{"compound": "AgInSn2Br6", "space_group": "R3, no. 146", "method": "hybrid DFT (HSE06)", "theoretical smallest direct gap [eV]": 2.39, "theoretical band gap with SOC [eV]": 2.28, "theoretical lowest direct energy gap with spin–orbit effects [eV]": 2.28}
{"compound": "K3NbF8", "space_group": "P6_3mc, no. 186", "method": "DFT (r2SCAN)", "E_hull [meV atom⁻¹]": 0.0, "cohesive energy Ec [eV atom⁻¹]": 4.65, "ρ [g/cm³]": 3.29}
{"compound": "Li4BiSc3S8", "space_group": "R-3m, no. 166", "method": "DFT (r2SCAN)", "electron effective mass [mₑ]": 0.85}
{"compound": "Cs2CeI6", "space_group": "Fm-3m, no. 225", "method": "r2SCAN+rVV10", "valence-band separation Ev1 − Ev2 [eV]": 0.00}